DFT results

NbTaC2 (P4mm)
functional: DFT-PBEsol
lowest optical phonon at the zone centre (negative if imaginary): 86.03 cm⁻¹
resistivity from phonons at 300 K (in the basal plane): 14.55 μΩ cm
resistivity from phonons at 300 K (along c): 33.02 μΩ cm
electron-phonon coupling constant λ: 0.637
electrons' mean free path at 300 K: 5.519 nm

MgAg2GeSe4 (I-42m)
functional: DFT-r2SCAN
lowest optical phonon at the zone centre (negative if imaginary): 35.99 cm⁻¹

ZrGa$_{2}$ intermetallic (P6/mmm, hexagonal), +3% shear strain between [0001] and [11-20]
functional: DFT-HSE06
lowest optical phonon at the zone centre (negative if imaginary): 12.24 cm⁻¹

cesium gold sulfide (CsAuS$_{2}$) (P4/mbm, tetragonal)
functional: BEEF-vdW
lowest optical phonon at the zone centre (negative if imaginary): 25.16 cm⁻¹

barium aluminum oxide (Ba$_{2}$Al$_{2}$O$_{5}$) (C2/m, monoclinic)
functional: SevenNet-l3i5 (machine-learned potential)
lowest optical phonon at the zone centre (negative if imaginary): 67.55 cm⁻¹

ZrRh$_{2}$Au intermetallic (P4/mmm, tetragonal), on the lattice of ZrRh2Cu
functional: rev-vdW-DF2
lowest optical phonon at the zone centre (negative if imaginary): 145.6 cm⁻¹

Pd$_{2}$Cu intermetallic (I4/mmm, tetragonal)
functional: EAM (force field)
lowest optical phonon at the zone centre (negative if imaginary): 118.0 cm⁻¹

gold copper aluminum selenide (AuCuAl$_{2}$Se$_{4}$) (I-4, tetragonal), +2.25% shear strain between [100] and [001]
functional: DFT-HSE06
lowest optical phonon at the zone centre (negative if imaginary): 24.61 cm⁻¹